Simulation summary

| crystal | space group | system | functional | remark | result | expt. |
|---|---|---|---|---|---|---|
| Ti3WCu3 | R3m | - | EAM (force field) | - | frequency of the lowest Γ-point optical mode (negative values denote imaginary frequencies) 38.27 1/cm | - |
| Cd4Hg3Se3Te4 | #160 | - | Stillinger-Weber (force field) | - | frequency of the lowest Γ-point optical mode (negative values denote imaginary frequencies) 20.31 1/cm | - |
| ZrGeW2Si2 | #38 | - | PET-OMAD-S (machine-learned potential) | - | frequency of the lowest Γ-point optical mode (negative values denote imaginary frequencies) 43.16 1/cm | - |
| CaF2-type NiSi2 | - | - | r2SCAN | - | frequency of the lowest Γ-point optical mode (negative values denote imaginary frequencies) 318.4 1/cm | - |
| KSbF6 | R-3 | - | BLYP+U | - | frequency of the lowest Γ-point optical mode (negative values denote imaginary frequencies) 29.82 1/cm | - |
| Ba2MnTeO6 | P4/mmm | - | MACE-MPA-0 (machine-learned potential) | - | frequency of the lowest Γ-point optical mode (negative values denote imaginary frequencies) 72.04 1/cm | - |
| Hf4Si2CO | #164 | - | SOGGA | - | frequency of the lowest Γ-point optical mode (negative values denote imaginary frequencies) 66.07 1/cm | - |
| SrRh2SiGe | #129 | - | HSE06 | - | frequency of the lowest Γ-point optical mode (negative values denote imaginary frequencies) 77.63 1/cm | - |
| CuNi2InSb | #156 | - | PET-OMat-S (machine-learned potential) | - | frequency of the lowest Γ-point optical mode (negative values denote imaginary frequencies) 88.56 1/cm | - |
| ordered Si0.5Ge0.5 | #187 | biaxially strained by +0.75% in the (10-10) plane | PET-MAD-S 1.6 (machine-learned potential) | - | frequency of the lowest Γ-point optical mode (negative values denote imaginary frequencies) 65.75 1/cm | - |
| Ba2GaTaO6 | I4/mmm | on the lattice of Sr2GaTaO6 | PBEsol | - | frequency of the lowest Γ-point optical mode (negative values denote imaginary frequencies) 138.6 1/cm; direction-averaged optical dielectric constant 4.871; orientationally averaged refractive index in the long-wavelength limit 2.207; Δn (n_e − n_o) 0.002 | - |
| LuOH | #166 | - | PBEsol | - | frequency of the lowest Γ-point optical mode (negative values denote imaginary frequencies) 93.63 1/cm | - |
| Cs2SrZn2S4 | C2/m | - | PET-MAD-S 1.6 (machine-learned potential) | - | frequency of the lowest Γ-point optical mode (negative values denote imaginary frequencies) 44.39 1/cm | - |
| Co6Cu | C2/m | - | MACE-MPA-0 (machine-learned potential) | - | frequency of the lowest Γ-point optical mode (negative values denote imaginary frequencies) 124.8 1/cm | - |
| V6SnPb | #200 | - | PBEsol | - | frequency of the lowest Γ-point optical mode (negative values denote imaginary frequencies) 78.38 1/cm | - |
| KScSeTe | #160 | - | PET-MAD-S 1.6 (machine-learned potential) | - | frequency of the lowest Γ-point optical mode (negative values denote imaginary frequencies) 100.2 1/cm | - |
| Zn4NiCuGa2 | #123 | - | HSE06 | - | frequency of the lowest Γ-point optical mode (negative values denote imaginary frequencies) -77.14 1/cm | - |
| Y2Hf2Co3 | R-3m | - | SevenNet-0 (machine-learned potential) | doubtful: it relaxed to a cell whose proportions differ from the given one's by over 8% | frequency of the lowest Γ-point optical mode (negative values denote imaginary frequencies) 73.53 1/cm | - |
| NiRhF6 | P-31c | - | MACE-MPA-0 (machine-learned potential) | - | frequency of the lowest Γ-point optical mode (negative values denote imaginary frequencies) 97.10 1/cm | - |
| B1 RbF | - | +2% [110] uniaxial strain, lateral dimensions fixed | PBEsol | - | frequency of the lowest Γ-point optical mode (negative values denote imaginary frequencies) 132.9 1/cm; direction-averaged optical dielectric constant 2.124; orientationally averaged refractive index in the long-wavelength limit 1.457 | unstrained RbF (Fm-3m): electronic permittivity = 1.9 (table mostly at 300 K), refractive index = 1.346 (at 10000 nm) |
| ordered Cd0.6Hg0.4Te | #44 | - | BEEF-vdW | - | frequency of the lowest Γ-point optical mode (negative values denote imaginary frequencies) 15.15 1/cm | - |
| NaBrF2 | #166 | - | SOGGA | - | frequency of the lowest Γ-point optical mode (negative values denote imaginary frequencies) 133.5 1/cm | - |
| Sr2ZrPbO6 | #12 | - | SevenNet-0 (machine-learned potential) | - | frequency of the lowest Γ-point optical mode (negative values denote imaginary frequencies) 47.42 1/cm | - |
| Cu8Al | #139 | - | GFN1-xTB (tight binding) | - | frequency of the lowest Γ-point optical mode (negative values denote imaginary frequencies) 29.92 1/cm | - |
| V2MnRu3 | #123 | - | PET-OMat-S (machine-learned potential) | not the ground state | frequency of the lowest Γ-point optical mode (negative values denote imaginary frequencies) 100.4 1/cm | - |
| NbNi4Co | #216 | - | r2SCAN | - | frequency of the lowest Γ-point optical mode (negative values denote imaginary frequencies) 94.93 1/cm | - |
| WFe2AuN | #123 | - | PET-OMat-S (machine-learned potential) | not the ground state | frequency of the lowest Γ-point optical mode (negative values denote imaginary frequencies) 75.54 1/cm | - |
| ScNbRuIn | #99 | - | PBEsol | - | frequency of the lowest Γ-point optical mode (negative values denote imaginary frequencies) 96.33 1/cm | - |
| BaCu2P2 | #129 | - | PET-OMat-S (machine-learned potential) | - | frequency of the lowest Γ-point optical mode (negative values denote imaginary frequencies) 68.44 1/cm | - |
| Nb3Ru4Ti | #139 | - | PBEsol | - | frequency of the lowest Γ-point optical mode (negative values denote imaginary frequencies) 105.6 1/cm | - |
| NbCu2 | #71 | - | HISS | - | frequency of the lowest Γ-point optical mode (negative values denote imaginary frequencies) 119.1 1/cm | - |
| Mg2YWO6 | #146 | - | SevenNet-0 (machine-learned potential) | - | frequency of the lowest Γ-point optical mode (negative values denote imaginary frequencies) -334.7 1/cm | - |